{"formula": "monoclinic Cu2ZnSnTe2S2", "sg": "C2", "xc": "r2SCAN+rVV10", "net magnetization [μB per atom]": 0.0}
{"formula": "orthorhombic BaNiF4 (barium nickel fluoride)", "sg": "Cmc21", "xc": "r²SCAN", "net magnetization [μB per atom]": 0.0}
{"formula": "ikunolite (Bi4S3)", "xc": "optB86b-vdW", "net magnetization [μB per atom]": 0.0}
{"formula": "rhombohedral FeCrO3", "sg": "R-3", "xc": "r2SCAN+U", "net magnetization [μB per atom]": 0.4}
{"formula": "Cd4ZnTe5", "sg": "I-4", "xc": "r2SCAN+rVV10", "net magnetization [μB per atom]": 0.0}
{"formula": "monoclinic SrYCl5", "sg": "C2/c", "xc": "r²SCAN", "net magnetization [μB per atom]": 0.0}
{"formula": "byströmite (magnesium antimonate)", "xc": "HSE", "net magnetization [μB per atom]": 0.0}
{"formula": "tetragonal Lu5Pd2Bi", "sg": "I4/mcm", "xc": "r²SCAN", "net magnetization [μB per atom]": 0.0}
{"formula": "Ag4TeSe5", "sg": "I4/m", "xc": "r²SCAN", "net magnetization [μB per atom]": 0.0}
{"formula": "Zn16HfTi7O32", "sg": "C2", "xc": "r2SCANh", "net magnetization [μB per atom]": 0.0}
{"formula": "Pt3VC32S16F48", "sg": "P-1", "xc": "r2SCAN+D4", "remark": "the magnetic order is undecided", "net magnetization [μB per atom]": 0.0}
{"formula": "triclinic Zn8Ti7SiN16", "sg": "P1", "xc": "GGA-PBEsol", "net magnetization [μB per atom]": 0.0}
{"formula": "triclinic Ca12AgV7O32", "sg": "P1", "xc": "r²SCAN", "net magnetization [μB per atom]": 0.0}
{"formula": "monoclinic CrSi23O48", "sg": "C2", "xc": "r²SCAN", "remark": "the magnetic order is undecided", "net magnetization [μB per atom]": 0.0}
{"formula": "monoclinic Dy2Rh3Si5", "sg": "C2/c", "xc": "r²SCAN", "remark": "4f moments left out", "net magnetization [μB per atom]": 0.0}
{"formula": "Sr3MoO6", "sg": "R-3", "xc": "r²SCAN", "net magnetization [μB per atom]": 0.0}